Simulation summary

Within DFT (LDA), a two-dimensional (2D) nanosheet of CoPt3Se8 (R-3m) (thickness of 2 layers) is found to have an average DOS within approximately ±0.2 eV of the Fermi level of 0.542 states/eV per atom. Within hybrid DFT (HSE06), a neutral Au-on-Ge antisite defect (4-fold site) in Ba2MgAu4Ge3 (P-4m2) (cell size N_atoms = 30) is found to have an average DOS within approximately ±0.4 eV of the Fermi level of 0.402 states/eV per atom. A two-dimensional (2D) nanosheet of LuScS2Br2 (Pmm2) (thickness of 2 layers) was studied in HISS (remark: doubtful), where its E_vac − E_CBM equals 4.1 eV. Within DFT (PBEsol), the (100) surface of Mn2Fe5Co (I4mm) (9.8 Å film) is found to have a total magnetic moment per atom of 2.0 μ_B/atom. The (110) surface of Mo2RhNi (Pmmm) (4.4 Å film) was studied in TASK, where its theoretical band gap Eg equals 0.0 eV. A (110) slab of Ta8Au (I4/mmm) (6.8 Å slab) was studied in DFT (r2SCAN), where its theoretical band gap Eg equals 0.0 eV. A neutral Se-on-Te antisite in Hg3SSeTe (Imm2) (30-atom cell, from the pure elements) was studied in BLYP (remark: doubtful: it includes the strain energy of another functional's geometry), where its energy of formation equals -0.6 eV. Within DFT (r2SCAN), a (11-20) slab of UCu2As2 (P-3m1) (4.0 Å slab) is found to have an average DOS within approximately ±0.2 eV of the Fermi level of 0.444 states/eV per atom, a spin polarization near the Fermi level of 46.11 % and a largest on-site spin moment of 2.317 μB. Pb substituting for Si in Pt2Si (I4/mmm) (1 in 8) was studied in WC (remark: doubtful: it includes the strain energy of another functional's geometry), where its substitutional energy equals 3.4 eV. Within LAK, a neutral Y vacancy defect in Y2CSe (P63/mmc) (32-atom simulation cell, with respect to the elemental phases) (remark: doubtful: it includes the strain energy of another functional's geometry) is found to have an energy of formation of 6.9 eV. An Al atom occupying a Ge lattice site (next to 3 Ir) in Mg4IrRhGe2 (P-6m2) (1 out of 8) was studied in hybrid DFT (HSE06), where its average DOS within approximately ±0.4 eV of the Fermi level equals 0.274 states/eV per atom. Within vdW-DF3-opt1, a (110) slab of Rb2KRhF6 (Fm-3m) (12.6 Å slab) is found to have a theoretical band gap Eg of 1.9 eV. Within DFT (r2SCAN), a (001) slab of IrGa2O6 (Pnnm) (12.5 Å slab) is found to have a surface energy σ of 1.7 J/m^2. Within DFT (r2SCAN), the (11-20) surface of In4P2AsSb (P3m1) (6.4 Å film) is found to have an E_vac − E_CBM of 4.2 eV. Within hybrid DFT (HSE06), a (100) film of TiPt8 (about 8 Å thick, with Ni for the outermost Pt) is found to have an electron work function of 4.2 eV. A two-dimensional (2D) nanosheet of ZrSnS4 (P21/m) (thickness of 2 layers) was studied in TASK, where its E_vac − E_CBM equals 5.0 eV. Within DFT (r2SCAN), a (001) slab of Nb (Cccm) (21.6 Å slab) is found to have an electron work function of 4.6 eV. Experimentally, Nb (bcc, Im-3m) has a work function of 4.02 eV (single crystal, (001) face). Within DFT (r2SCAN), Ti substituting for Nb in Nb2Mo2C3 (C2/m) (1 in 8) is found to have a unit-cell parameter a of 10.32 Å, a length of lattice vector b of 3.106 Å, a length of lattice vector c of 5.350 Å, an average distance from the impurity site to the 5 nearest atoms of 2.162 Å and a ΔV/V (per-atom volumes) of -1.019 %. A (110) slab of Y2CoZn (Fm-3m) (4.8 Å slab) was studied in r²SCAN+rVV10 (remark: doubtful: it includes the strain energy of another functional's geometry), where its surface energy σ equals 1.2 J/m^2. Within hybrid DFT (HSE06), an In atom occupying a Sr lattice site in orthorhombic SrCuO2 (1 out of 8) (remark: doubtful: the cell isn't fully relaxed) is found to have an average DOS within approximately ±0.4 eV of the Fermi level of 0.144 states/eV per atom. Within hybrid DFT (HSE06), Be2CuGaSe4 (I-42m) is found to have a theoretical largest gap near EF of 2.816 eV and a theoretical electronic gap between occupied and empty levels of 2.816 eV. Within PET-OMat-S (machine-learned potential), CdZnGe2As4 (I-4) is found to have a single-crystal elastic constant C44 of 37.98 GPa, a polycrystalline Poisson's ratio ν (Hill average) of 0.273, a longitudinal wave velocity of the polycrystalline aggregate of 4.243 km s⁻¹, a speed of sound (shear waves, polycrystal) of 2.370 km s⁻¹ and a Debye temperature (elastic) of 268.8 K. A neutral K vacancy defect (site 2 of 2) in K2InBiCl6 (R3) (cell size N_atoms = 30) was studied in hybrid DFT (HSE06), where its theoretical electronic gap between occupied and empty levels equals 0.000 eV. The neutral H interstitial in antifluorite Na2Se (cell size N_atoms = 24) was studied in TASK (remark: doubtful), where its theoretical largest gap near EF equals 1.892 eV. Sc6SeS5 (C2/m) was studied in DFT (r2SCAN), where its average DOS within approximately ±0.4 eV of the Fermi level equals 0.506 states/eV per atom. Within hybrid DFT (HSE06), CrAl4 (I4/m) is found to have a theoretical band gap Eg of 0.0 eV. A neutral Sn self-interstitial in NiSn2 (Fm-3m) (cell size N_atoms = 24) was studied in DFT (r2SCAN), where its largest atomic shift in the host crystal equals 2.153 Å. Within evGW0@r²SCAN, a Zn atom occupying a Cd lattice site in CdAlSbTe (R3m) (1 out of 7) is found to have a theoretical largest gap near EF of 1.915 eV and a theoretical electronic gap between occupied and empty levels of 1.915 eV. Within DFT (PBEsol), a (10-10) slab of Mg2Ga (P-62m) (6.7 Å slab) is found to have a surface energy σ of 0.8 J/m^2. Within HISS, a (001) slab of LaZnGa3 (P21/m) (22.8 Å slab) is found to have a theoretical band gap Eg of 0.0 eV. The (110) surface of V3AsN (Cmcm) (5.9 Å film) was studied in r²SCAN+D3(BJ)-ATM, where its electron work function equals 3.9 eV. A neutral Ag-on-Pd antisite defect in SrPdAg4 (F-43m) (24-atom simulation cell, with respect to the elemental phases) was studied in DFT (PBEsol), where its energy of formation equals -0.1 eV.